r²SCAN run on SrTiO3 [Pm-3m], cubic perovskite structure, in tension along [110], other stresses relaxed (remark: in r2SCAN the structure is unstable, or nearly so, even before it's strained; run without spin, though a magnetic state lies lower at the highest stress) finished: volume change at 15% tensile strain = 9.6 %, volume change at 17.5% tensile strain = 11.5 %, volume change at 20% tensile strain = 13.5 %, volume change at 22.5% tensile strain = 15.6 %, volume change at 25% tensile strain = 17.8 %, volume change at 27.5% tensile strain = 20.1 %
r2SCAN+rVV10//rev-vdW-DF2 run on RuCp(CO) adsorbed on Ru(10-11) (remark: the same calculation in rev-vdW-DF2 missed its lab check) finished: formation energy w.r.t. Ru(s) + CH4(g) + H2O(g) + H2(g) = 5.45 eV
r²SCAN run on one N atom replacing one O atom in a-InGaZnO4, site: O, original neighbors: In 2.06 Å, Zn 2.16 Å, In 2.21 Å, In 2.24 Å (remark: a learned potential made the glass; not checked against measurements, and a related check on crystals missed; a single hole may be bound too weakly; one site in one model; includes a lasting rearrangement of the glass; the holes would rather be in the valence band) finished: defect correlation energy U_eff = 0.74 eV
r2SCAN+rVV10 run on tetragonal (P42/nmc) HfO2 with Ge on 18.8% of the cation sites, stress-free, one quasi-random Hf26Ge6O64 cell (remark: the tetragonal cell is distorted, and is tetragonal only on average) finished: theoretical density = 9.665 g/cm3, effective polar phonon frequency = 262 cm⁻¹
ωB97M(2) with measured sublimation enthalpies and rev-vdW-DF2's formation energy of the solid run on the reaction 9 AlH3(N(CH3)3)(g) + Co2(CO)8(g) → Co2Al9(s) + 9 N(CH3)3(g) + 8 CO(g) + 27/2 H2(g) (remark: the same calculation in ωB97M-V missed its lab check) finished: ΔH(298 K) of reaction = 6.33 eV
ωB97M-V//ωB97X-D3(BJ) run on gaseous Zn(OAc), name: (acetato)zinc (remark: not checked against measurements) finished: vertical ionization energy = 8.19 eV, AIE = 7.94 eV, vertical electron affinity (VEA) = 1.35 eV, AEA (anion rearranges) = 1.81 eV, vertical detachment energy of the rearranged anion = 2.57 eV
HSE06-D3(BJ)//r2SCAN+rVV10 run on unpassivated β-Si3N4 (10-10) surface, etch step *NH + HF(g) → F (on 1 Si) + *NH-H (HF splitting its H-F bond; once the site has reacted with 1 HF), simulation cell of 1.32 nm² (remark: the surface is metastable, as it has a lower form) finished: calculated electronic band gap of the thin slab prior to the step, with surface states included = 2.67 eV, highest occupied level of the slab relative to the vacuum level before reaction = -5.67 eV, slab conduction band minimum (CBM) including surface states, relative to vacuum, before reaction = -3.00 eV, calculated Eg of the thin slab at the TS, surface states included = 2.64 eV, calculated energy gap Eg of the thin slab with its surface states after reaction, before product desorption = 2.77 eV
HSE06+rVV10 on r2SCAN+rVV10 geometries run on one Fe atom on free-standing pristine monolayer 1T-HfSe2 (remark: the same calculation in r2SCAN+rVV10 missed its lab check) finished: Eb at the lowest-energy site, relative to the free atom (positive = bound) = 2.55 eV, energy of the transition state for crossing the sheet, with the free atom as zero = -0.14 eV
LAK on r2SCAN geometries run on amorphous multicomponent oxide with In, Ga and Zn cations in a mole ratio of 1:1:2, In atom (bonded to 6 O at 2.11 to 2.36 Å), undefected host, quenched structure no. 1 (remark: such values missed their lab check, which had only other elements; a learned potential made the glass) finished: ¹¹⁵In NMR quadrupolar coupling parameter C_Q = -182 MHz
ωB97M-V//ωB97X-D3(BJ) run on gas-phase dissociation NMe3 → CH2NMe2 + H, parent molecule: trimethylamine (remark: not checked against measurements) finished: ΔE_diss(0 K) = 3.86 eV
GGA-PBEsol run on hcp Co, Co vacancy diffusion, path: a nearest-neighbour hop in the basal plane (remark: the same calculation in RPBE missed its lab check) finished: activation volume for migration (positive when the barrier increases with pressure) = 1.4 Å^3, rate of change of the diffusion barrier with equibiaxial tensile strain in the (001) plane = -28 meV/%, minimum strain derivative of the migration barrier over orientations, uniaxial stress along [100] (tensile strain positive) = -37 meV/%, upper limit over orientations of the slope of hopping barrier versus tensile strain, uniaxial loading along [100] = 50 meV/%
ωB97M-V//ωB97X-D3(BJ) run on gas-phase dissociative ionization e⁻ + InMe2(OH2) → InMe2⁺ + H2O + 2 e⁻ (remark: not checked against measurements) finished: thermochemical threshold Eth(0 K) = 6.12 eV
RPBE run on cubic Mo [No. 229], vacancy (remark: the same calculation in r2SCAN missed its lab check on diffusion in compounds, but not in pure metals) finished: E_mig = 1.18 eV, activation energy of diffusion, formation plus migration = 3.98 eV
PBE0-D3(BJ)//ωB97X-D3(BJ) run on the reactant complex of the gas-phase abstraction Al(CH3CH(CH3)O)(CH3)2 + OH → Al(CH3CH(CH2)O)(CH3)2 + H2O, doublet (remark: not checked against measurements) finished: enthalpy relative to the separated reactants at 298 K = -212.8 kJ/mol
HSE06-D3(BJ)//r2SCAN+rVV10 run on otherwise clean (10-10)-oriented GaN surface, reaction Cl* + H* → HCl(g) (recombinative desorption) at two bonded surface atoms (Ga-Cl and N-H), A = 1.32 nm² per surface cell (remark: not checked against measurements) finished: net reaction energy to the desorbed, separated products = 3.26 eV
r²SCAN run on α-quartz SiO2 [No. 154], N at the O position, charge 0, C1 symmetry, atom: the defect's N, with 2 Si as neighbours finished: on-site force constant along the stiffest axis (all other atoms fixed) = 48.8 eV/Å², middle eigenvalue of the on-site force-constant matrix with all other atoms held fixed = 10.4 eV/Å², on-site IFC (softest axis, other atoms fixed) = 5.57 eV/Å²